DFT results

We ran HSE06 hybrid DFT on AuCa$_{3}$N in Pm$\bar{3}$m, No. 221 (under uniaxial strain of +2.4% in the [001] direction, other dimensions fixed) and found that its minimum optical phonon frequency ω$_{min}$ at the Γ point (imaginary modes negative) is 62.80 cm^-1.
When Al$_{3}$CoGa$_{2}$Nb$_{3}$ in P$\bar{6}$2m, No. 189 is calculated with DFT (PBEsol), the minimum optical phonon frequency ω$_{min}$ at the Γ point (imaginary modes negative) is 119.9 cm^-1.
When NaAg2YCl6 in R-3 is calculated with DFT (PBEsol), the minimum optical phonon frequency ω$_{min}$ at the Γ point (imaginary modes negative) is 31.80 cm^-1, the orientationally averaged electronic relative permittivity ε$_{r}$,∞ is 3.290, the long-wavelength index of refraction (isotropic average) is 1.814 and the birefringence (n$_{e}$ − n$_{o}$) is -0.199.
When Ag$_{2}$KRbTe$_{2}$ in P$\bar{3}$m1, No. 164 is calculated with MACE-MPA-0 (machine-learned potential), the minimum optical phonon frequency ω$_{min}$ at the Γ point (imaginary modes negative) is 28.73 cm^-1.
We ran r2SCAN meta-GGA on Al$_{5}$As$_{2}$InN$_{4}$ in R3, No. 146 (+2.4% isotropic strain within the (0001) plane) and found that its minimum optical phonon frequency ω$_{min}$ at the Γ point (imaginary modes negative) is 86.88 cm^-1, its orientationally averaged electronic relative permittivity ε$_{r}$,∞ is 6.416 and its long-wavelength index of refraction (isotropic average) is 2.533.
When NbNi2Ga in Fm-3m (on the lattice of VNi2Ga) is calculated with r2SCAN meta-GGA, the minimum optical phonon frequency ω$_{min}$ at the Γ point (imaginary modes negative) is 172.8 cm^-1.
When As$_{2}$CdP$_{2}$Sn$_{2}$Zn in C2, No. 5 is calculated with DFT (PBEsol), the minimum optical phonon frequency ω$_{min}$ at the Γ point (imaginary modes negative) is 56.82 cm^-1.
When wurtzite InSb in P63mc (+1.5% uniaxial strain along [0001], other dimensions held) is calculated with DFT-LDA, the minimum optical phonon frequency ω$_{min}$ at the Γ point (imaginary modes negative) is 31.92 cm^-1.
We ran SevenNet-l3i5 (machine-learned potential) on GaInSb2Te6 in Imm2 and found that its minimum optical phonon frequency ω$_{min}$ at the Γ point (imaginary modes negative) is -64.10 cm^-1.
We ran PET-OMat-S (machine-learned potential) on Ba$_{3}$Sb$_{2}$ in P$\bar{3}$m1, No. 164 and found that its minimum optical phonon frequency ω$_{min}$ at the Γ point (imaginary modes negative) is 56.68 cm^-1, its mean phonon thermal conductivity κ$_{ph}$ at a temperature of 300 K is 0.718 W/(m·K), its κ$_{L}$ (⊥ c, 300 K) is 0.726 W/(m·K), its phonon thermal conductivity along the c-axis at room temperature is 0.703 W/(m·K) and its isotropic average of the lattice thermal conductivity tensor at room temperature in the absence of isotopic disorder is 0.719 W/(m·K).
When GePb2Te3 in P-3m1 is calculated with r2SCAN meta-GGA, the minimum optical phonon frequency ω$_{min}$ at the Γ point (imaginary modes negative) is -56.03 cm^-1.
When LaTi$_{2}$Zn in P4/mmm, No. 123 is calculated with DFT (PBEsol), the minimum optical phonon frequency ω$_{min}$ at the Γ point (imaginary modes negative) is 92.92 cm^-1.
We ran DFT (PBEsol) on AlNbO$_{4}$ in Pnc2, No. 30 and found that its minimum optical phonon frequency ω$_{min}$ at the Γ point (imaginary modes negative) is 144.2 cm^-1.
We ran LDA+U on delafossite CuInO$_{2}$ (sheared by +3.6% between the [0001] and [1$\bar{1}$00] axes) and found that its minimum optical phonon frequency ω$_{min}$ at the Γ point (imaginary modes negative) is 125.5 cm^-1.
We ran r2SCAN meta-GGA on AlGaSe$_{5}$ in I$\bar{4}$, No. 82 and found that its minimum optical phonon frequency ω$_{min}$ at the Γ point (imaginary modes negative) is 90.78 cm^-1, its orientationally averaged electronic relative permittivity ε$_{r}$,∞ is 8.645, its long-wavelength index of refraction (isotropic average) is 2.940 and its birefringence (n$_{e}$ − n$_{o}$) is -0.647.
When Cu$_{4}$S$_{4}$Zr in I$\bar{4}$2m, No. 121 (-1.6% isotropic strain within the (110) plane) is calculated with r2SCAN meta-GGA, the minimum optical phonon frequency ω$_{min}$ at the Γ point (imaginary modes negative) is 43.22 cm^-1, the orientationally averaged electronic relative permittivity ε$_{r}$,∞ is 8.250 and the long-wavelength index of refraction (isotropic average) is 2.872.
We ran HSE06 hybrid DFT on CuIr$_{3}$ in P4/mmm, No. 123 and found that its minimum optical phonon frequency ω$_{min}$ at the Γ point (imaginary modes negative) is 112.9 cm^-1.
When Cs$_{2}$Mg$_{2}$S$_{4}$Sr in C2/m, No. 12 is calculated with SevenNet-l3i5 (machine-learned potential), the minimum optical phonon frequency ω$_{min}$ at the Γ point (imaginary modes negative) is 35.90 cm^-1.
We ran DFT-LDA on F$_{2}$NaS$_{2}$ in C2/m, No. 12 and found that its minimum optical phonon frequency ω$_{min}$ at the Γ point (imaginary modes negative) is 74.41 cm^-1.
We ran HSE06 hybrid DFT on PdAuSn in I4mm and found that its minimum optical phonon frequency ω$_{min}$ at the Γ point (imaginary modes negative) is 88.97 cm^-1.
We ran B3LYP on CaF$_{8}$Y$_{2}$ in C2/m, No. 12 and found that its minimum optical phonon frequency ω$_{min}$ at the Γ point (imaginary modes negative) is 75.37 cm^-1.
When MgCu2SiSe4 in Pmn21 (+2.4% uniaxial strain along [010], other dimensions held) is calculated with r2SCAN meta-GGA, the minimum optical phonon frequency ω$_{min}$ at the Γ point (imaginary modes negative) is 46.12 cm^-1.
When RuRh2Pt in I-4m2 (+1.5% uniaxial strain along [001]) is calculated with HSE06 hybrid DFT, the minimum optical phonon frequency ω$_{min}$ at the Γ point (imaginary modes negative) is 138.3 cm^-1.
We ran DFT (PBEsol) on CdSSe$_{5}$Zn$_{5}$ in Cm, No. 8 (sheared by +2.4% between the [001] and [010] axes) and found that its minimum optical phonon frequency ω$_{min}$ at the Γ point (imaginary modes negative) is 38.00 cm^-1.
We ran DFT (PBEsol) on GeMoO$_{8}$Y$_{2}$ in I$\bar{4}$, No. 82 and found that its minimum optical phonon frequency ω$_{min}$ at the Γ point (imaginary modes negative) is 93.34 cm^-1.
When O$_{2}$PbSr in Pmmn, No. 59 is calculated with MACE-MPA-0 (machine-learned potential) (remark: doubtful: it relaxed to a cell whose proportions differ from the given one's by over 8%), the minimum optical phonon frequency ω$_{min}$ at the Γ point (imaginary modes negative) is 21.18 cm^-1.
We ran PET-OMat-S+D3(BJ) (machine-learned potential) on BrCd$_{2}$Cl$_{3}$ in Pmm2, No. 25 and found that its minimum optical phonon frequency ω$_{min}$ at the Γ point (imaginary modes negative) is 37.79 cm^-1.
We ran r²SCAN+D3(BJ) on IrSF in P3m1 (at 2 GPa) and found that its minimum optical phonon frequency ω$_{min}$ at the Γ point (imaginary modes negative) is 258.6 cm^-1.
We ran optB88-vdW on lonsdaleite Ge (-1.2% isotropic strain within the (11$\bar{2}$0) plane) and found that its minimum optical phonon frequency ω$_{min}$ at the Γ point (imaginary modes negative) is 47.47 cm^-1.
When AlInY$_{4}$ in P$\bar{6}$m2, No. 187 is calculated with HSE12, the minimum optical phonon frequency ω$_{min}$ at the Γ point (imaginary modes negative) is 72.49 cm^-1.
We ran DFT (PBEsol) on MgTe$_{4}$Zn$_{3}$ in P$\bar{4}$3m, No. 215 and found that its minimum optical phonon frequency ω$_{min}$ at the Γ point (imaginary modes negative) is 44.01 cm^-1, its orientationally averaged electronic relative permittivity ε$_{r}$,∞ is 8.125, its long-wavelength index of refraction (isotropic average) is 2.850 and its birefringence (n$_{e}$ − n$_{o}$) is 0.000.
When AlPd$_{7}$ in Fm$\bar{3}$m, No. 225 is calculated with DFT (PBEsol), the minimum optical phonon frequency ω$_{min}$ at the Γ point (imaginary modes negative) is 65.48 cm^-1, the λ is 0.280 and the electronic mean free path ℓ at room temperature is 6.721 nm.